DFT results

Calculations on Si–Si bond cleavage by HF in water at the (100)-like Si(OH)F-Si edge site of the H-terminated Si10 cage cluster (microsolvated by 3 extra waters, 1 mol/L etchant, associative route) with ωB97M-V/C-PCM//B3LYP-D4 (remark: this method missed its lab check; the change with temperature is unreliable) yield a decadic logarithm of the Eyring–Polanyi rate per bond in s⁻¹ at 80 °C with etchant at 1 mol dm⁻³ of 1.6.